r2SCAN run on SrGaB2O6 (R-3), +0.5% biaxial strain in the (0001) plane finished: out-of-plane strain ε⊥ for the (0001) orientation = -0.724 %
rev-vdW-DF2 run on lithium silver gold sulfide (Li4Ag3AuS4) (C2/m) finished: harmonic mean of the directional hole effective masses = 0.464 m_e
rVV10 run on WOCl4 (I4), -1% biaxial strain in the (001) plane finished: strain energy = 0.461 meV atom⁻¹, average in-plane stress (tensile positive) = -0.330 GPa
PET-OMat-S (machine-learned potential) run on ordered SnSe0.5S0.5 (C2/m) finished: lowest zone-center optical phonon frequency (negative if imaginary) = -48.47 cm^-1
r2SCAN run on magnesium zinc sulfide (MgZn5S6) (P3m1) finished: lowest zone-center optical phonon frequency (negative if imaginary) = 39.26 cm^-1, average lattice thermal conductivity at 300 K = 21.29 W/m-K, basal-plane (⊥ c) lattice thermal conductivity at T = 300 K = 23.85 W/m-K, direction-averaged lattice contribution to the thermal conductivity at 300 K with every element isotopically pure = 22.37 W/m-K
PBEsol run on Ba2SrTiSn2O9 (P-3m1) (remark: doubtful) finished: harmonic mean of the directional hole effective masses = 1.059 m_e
SevenNet-l3i5 (machine-learned potential) run on CaPdAg4 (F-43m), -1% biaxial strain in the (111) plane (remark: without LO-TO splitting) finished: highest-frequency Γ mode without LO–TO splitting = 242 cm^-1
r²SCAN+rVV10 run on rubidium indium iodide (RbIn4I5) (I4/m), +0.75% biaxial strain in the (001) plane finished: strain energy = 0.658 meV atom⁻¹, average in-plane stress (tensile positive) = 0.324 GPa
LDA run on indium gallium aluminum phosphide (In3Ga3AlP7) (R3m) finished: calculated energy gap = 0.77 eV
PBEsol run on Cu2CdPbS2Se2 (Fmm2) finished: lowest zone-center optical phonon frequency (negative if imaginary) = 52.27 cm^-1
optPBE-vdW run on barium calcium lead selenide (Ba2CaPbSe4) (P2/m) finished: volume = 32.6 Å3/atom
r2SCAN run on AgCuCdGeSe3S (P1) (remark: doubtful: the gap is so narrow that the bands may be inverted) finished: electron effective mass = 0.06 m_e
vdW-DF3-opt2 run on intermetallic Ta2V2W3 (R-3m) finished: volume = 15.5 Å3/atom
r2SCAN run on intermetallic CaIrZn (Imma) finished: E_form = -0.47 eV per atom
PET-MAD-S 1.6 (machine-learned potential) run on sodium magnesium phosphide (NaMgP) (P4/nmm) finished: volume = 21.2 Å3/atom
PBEsol run on Zr2Mo3Ir (R-3m) (remark: without LO-TO splitting) finished: highest-frequency Γ mode without LO–TO splitting = 308 cm^-1